Task: estimate the r2SCAN result for Ag2CrZr2S6 [No. 13].
Answer: S 3p-band center vs. EF (occupied states) -4.38 eV

Q: What does HSE06 give for RbBiTeSe [No. 160]?
A: The computed bandgap is 1.69 eV.

Task: estimate the r2SCAN result for RhPTe [No. 14].
Answer: principal component of the electric field gradient at the rhodium site 2.94 ×10²¹ V/m², EFG asymmetry parameter η at the Rh site 0.66, principal component of the electric field gradient at the phosphorus site 8.46 ×10²¹ V/m², EFG asymmetry parameter η at the P site 0.09, principal component of the electric field gradient at the tellurium site 23.1 ×10²¹ V/m² and EFG asymmetry parameter η at the Te site 0.80

Task: estimate the r2SCAN+rVV10 result for Tl2CaUSe4 [No. 10].
Answer: VB effective density of states at 300 K 6.9e+19 cm⁻³, energy separation to the next valence band of the same spin 0.29 eV and depth of the opposite-spin valence-band top below the VBM 0.33 eV

Task: estimate the r2SCAN+U result for SrNi2TeO6 [No. 146].
Answer: number of 2p electrons per oxygen atom in filled states 5.1 and barycentre of the filled part of the O 2p band referenced to the valence band edge Ev -2.55 eV

Task: estimate the r2SCAN result for ThNi2Ge2 [I4/mmm].
Answer: DOS(EF) (with SOC) 0.50 per eV per atom

Task: estimate the r2SCAN result for ordered Zr0.75Ti0.25Zn [No. 123].
Answer: NN Ti–Zn separation 2.72 Å and NN Zr–Zn separation 2.87 Å

Task: estimate the r2SCAN result for Zr5Co2Bi2 [No. 64].
Answer: number of 4d electrons per zirconium atom in filled states 3.1, Zr 4d-band center vs. EF (occupied states) -1.90 eV, number of 3d electrons per cobalt atom in filled states 7.8, Co 3d-band center vs. EF (occupied states) -1.87 eV, number of 6s electrons per bismuth atom in filled states 1.7 and Bi 6s-band center vs. EF (occupied states) -11.24 eV

Q: What does r2SCAN give for FeNi7 [No. 225]?
A: The electronic density of states at the Fermi level N(EF) is 0.85 per eV per atom.

Task: estimate the r2SCAN result for Na5NpS5 [No. 12].
Answer: magnitude of the spin contribution to the neptunium magnetic moment in the presence of SOC 2.16 Bohr magnetons

Task: estimate the r2SCAN result for YZr2RhPt2Zn3 [No. 38].
Answer: volume-normalised absorption cross-section of a small spherical particle in water over 400–700 nm 15 μm²/μm³ and volume-normalised absorption cross-section of a small spherical particle in water over 700–1350 nm 6.4 μm²/μm³

Task: estimate the r2SCAN+rVV10 result for RbCuMnTe2 [No. 119].
Answer: ΔEf -0.73 eV per atom